- 3C-SiC (F-43m), interstitial Cr, charge +1, 5 unpaired electrons: DFT-r2SCAN isotropic on-site force constant of Cr 25.2 eV/Å²
- Ge, Cr at an interstitial site (Cr_i), net charge: +1, number of unpaired electrons: 5: DFT-r2SCAN isotropic on-site force constant of Cr 4.0 eV/Å²